First-principles data

RhCo₄Ga₅ (space group P4/mmm) was studied in DFT-PBEsol, where its E_form equals -0.40 eV/atom.

Mg2Sc2Nb (space group I4/mmm) was studied in DFT-PBEsol, where its E_form equals 0.03 eV/atom.